First-principles data

Ba₅Ti₂As₆ (Pbam) by r2SCAN+rVV10 -> hole mass (along a) 0.65 m_e, hole mass (along b) 1.1 m_e, hole mass (along c) 3.8 m_e
Sr₆PdSb₂ (P6̄2m) by r2SCAN+rVV10 -> net spin moment (with spin-orbit coupling) 0.49 μB per formula unit